Compound & Case & Method & Remark & Initial-state contribution to the O 1s binding energy shift from the average over O atoms in the defect-free film [eV] & Initial-state chemical shift of the O 1s XPS binding energy from the same atom's defect-free value [eV] \\
\hline
amorphous gallium-zinc oxide (5:1 Ga:Zn) & O atom (bonded to 3 Ga; 2.76 Å from the defect) at an O vacancy with one H 2.8 Å away (charge -1; as H on metal; the missing O was bonded to 3 Ga; the metals nearest to the vacant site are Ga at 1.5 Å, Ga at 1.6 Å, Ga at 2.3 Å, Ga at 2.9 Å and Ga at 3.1 Å) & DFT-r2SCAN & not checked against measurements; a learned potential made the glass; metals trap two of the electrons; without the cell's charged background, about 0.2 eV higher per unit of positive charge; with the core hole its sign may differ & -0.17 & 0.00 \\